Computed values

At the DFT (r2SCAN) level, Si on La's site next to a vacancy of O in hexagonal La2O3 in P-3m1 (charge +1, on the O site with 4 La at 2.37 to 2.45 Å) (remark: such values missed their lab check, which had only other elements) shows an initial-state La 3d core-level shift ΔEB with respect to the perfect crystal for the atom at 2.8 Å from the defect centre of 0.09 eV, a La 3d binding-energy shift from the defect-free crystal in the initial-state approximation (average of 2 atoms 3.1 Å from the defect center) of 0.20 eV, a La 3d binding-energy shift from the defect-free crystal in the initial-state approximation (average of 3 atoms 3.9 Å from the defect center) of 0.16 eV, a La 3d binding-energy shift from the defect-free crystal in the initial-state approximation (average of 2 atoms 4.0 Å from the defect center) of 0.28 eV and a La 3d binding-energy shift from the defect-free crystal in the initial-state approximation (average of 2 atoms 5.6 Å from the defect center) of -0.27 eV.
At the DFT (r2SCAN) level, Sb_Al in rhombohedral lanthanum aluminum oxide (charge state 0) (remark: such values missed their lab check, which had only other elements) shows an initial-state La 3d core-level shift ΔEB with respect to the perfect crystal for the atom at 3.2 Å from the defect centre of -0.10 eV, a La 3d binding-energy shift from the defect-free crystal in the initial-state approximation (average of 3 atoms 3.3 Å from the defect center) of -0.09 eV, a La 3d binding-energy shift from the defect-free crystal in the initial-state approximation (average of 3 atoms 3.4 Å from the defect center) of -0.38 eV, an initial-state La 3d core-level shift ΔEB with respect to the perfect crystal for the atom at 3.5 Å from the defect centre of 0.02 eV and an initial-state Al 2p core-level shift ΔEB with respect to the perfect crystal for the atom at 3.8 Å from the defect centre of -0.25 eV.